Calculated properties

| compound | space group | functional | cell volume per atom [Å³/atom] |
|---|---|---|---|
| Zr6Ge2N | P-31m, trigonal | OFR2 | 20 |